When LiTlThS3 in Cmcm is calculated with r2SCAN+rVV10, the nearest neighbours (Li–S) is 2.39 Å, the nearest neighbours (Th–S) is 2.78 Å and the nearest neighbours (Tl–S) is 3.21 Å.
We ran r2SCAN+rVV10 on MgMo6Te6 in C2/m and found that its nearest neighbours (Mo–Mo) is 2.63 Å, its nearest neighbours (Mo–Te) is 2.79 Å and its nearest neighbours (Mg–Te) is 2.84 Å.
When Rb3PbCu2F9 in P-3m1 is calculated with r2SCAN, the nearest neighbours (Cu–F) is 2.01 Å, the nearest neighbours (Pb–F) is 2.38 Å and the nearest neighbours (Rb–F) is 2.94 Å.
We ran r2SCAN on CeS2 in Pnma and found that its nearest neighbours (S–S) is 2.10 Å and its nearest neighbours (Ce–S) is 2.89 Å.